Compound  System  Theory  Remark  Result
bare TiN(100)  reaction [C6H5N]H* + TiBr4 → [C6H5N]TiBr3* + HBr at a full inhibitor layer of aniline (bound by aniline → C6H6N* + ½ H2; 4.5 per nm²), less one molecule per cell,, 1.78 nm² cell, gas at 10 Pa  transition-state theory on optB88-vdW//r²SCAN+rVV10  not checked against measurements; from a constrained structure, not a true saddle; the top may be a constrained point on the way into the layer; with estimated vibrations  log10 of the net rate per site in s⁻¹ at 250 °C, ignoring competing reactions -1.6; log10 of the net rate per site in s⁻¹ at 400 °C, ignoring competing reactions -1.4; log10 of the net rate per site in s⁻¹ at 550 °C, ignoring competing reactions -1.3
bare W(110)  reaction HfCp(NMe2)3 → Hf(C5H5)(NMe2)2* + NMe2* (HfCp(NMe2)3 = (cyclopentadienyl)tris(dimethylamido)hafnium) at a full inhibitor layer of aniline (bound by aniline → C6H6N* + ½ H2; 2.7 per nm²), 1.48 nm² cell  optB88-vdW//r²SCAN+rVV10  not checked against measurements; a structure isn't fully relaxed; from a constrained structure, not a true saddle  TS energy relative to separated reactants 2.63 eV; activation barrier from the adsorbed state 3.75 eV; change in transition-state energy due to the inhibitor (inhibited − uninhibited, most favorable site on each) 4.86 eV
a-HfO$_2$ slab with 6.7 surface OH per nm²  reaction O-H* + ZnEt2 → O-ZnEt* + C2H6 (ZnEt2 = diethylzinc) at a full inhibitor layer of (dimethylamino)trimethylsilane (bound by SiMe3(NMe2) + H* → SiC3H9* + C2H7N; 2.5 per nm²), 1.19 nm² cell, gas at 10 Pa  transition-state theory on rev-vdW-DF2//r²SCAN+rVV10  not checked against measurements; one patch of a glass that a learned potential made; with estimated vibrations  k$_B$ T² d ln k/dT for the reaction from the adsorbed state at 250 °C 0.60 eV; log10 of the rate constant from the adsorbed state in s⁻¹ at 250 °C 5.2; log10 of the reverse rate constant in s⁻¹ at 250 °C -4.7; log10 of the reactive sticking probability at 250 °C -8.4
a-SiO$_2$ slab with 4.1 surface OH per nm²  reaction O-[C6H15Si]* + HfCl4 → O-HfCl3* + [C6H15Si]Cl at a full inhibitor layer of (tert-butyl)(dimethylamino)dimethylsilane (bound by SiMe2(tBu)(NMe2) + H* → SiC6H15* + C2H7N; 2.1 per nm²), 1.45 nm² cell, gas at 10 Pa  transition-state theory on optB88-vdW//r²SCAN+rVV10  not checked against measurements; one patch of a glass that a learned potential made; the slab has a lower form; with estimated vibrations  log10 of the rate constant from the adsorbed state in s⁻¹ at 250 °C -10.3